Calculated properties

wurtzite AlN (P63mc), Be_Al-V_N pair, charge 0, Cs symmetry; DFT (r2SCAN); average Be–N bond length over 3 bonds to the defect Be 1.717 angstrom; total spin moment m_spin 0 μB